{"formula": "diiridium phosphide/diamond(110) Schottky contact", "xc": "r2SCAN", "interfacial energy [J m-2]": 3.64}